{"compound": "an isolated pair of neutral Re atoms", "system": "lowest electronic state found, head-on collision, by centre-of-mass energy", "method": "scalar-relativistic ωB97M-V", "remark": "not checked against measurements; lacks spin-orbit coupling, which matters here", "distance of closest approach (at 1 eV) [Å]": 1.823, "distance of closest approach (at 3 eV) [Å]": 1.734, "distance of closest approach (at 10 eV) [Å]": 1.589, "distance of closest approach (at 30 eV) [Å]": 1.418, "distance of closest approach (at 100 eV) [Å]": 1.198}